Q: What does DFT-LDA give for a (100) slab of double perovskite strontium cobalt tungstate [I4/m, no. 87] (11.0 Å thick film) (remark: not the ground state)?
A: The net moment is 0.3 μB/atom.

Q: What does DFT (r2SCAN) give for a Fe_In center in hexagonal Hf3InN2 [P63/mmc, no. 194] (1-in-6 replacement)?
A: The density of states within about 0.4 eV of the Fermi level is 0.402 states/eV per atom, the spin polarisation near the Fermi level is 11.34 %, the net spin moment of the cell is 2.643 μB and the largest spin moment on one atom is 3.146 μB.